Q: What does r2SCAN give for Gd$_{7}$ScNb$_{8}$O$_{32}$ (C2, #5)?
A: The formation enthalpy is -3.40 eV per atom.